Calculations on La3Pt4Zn2Cd2 intermetallic (#44) with r²SCAN yield a Cd–neighbour distance averaged over the 10 closest atoms of 3.050 Å.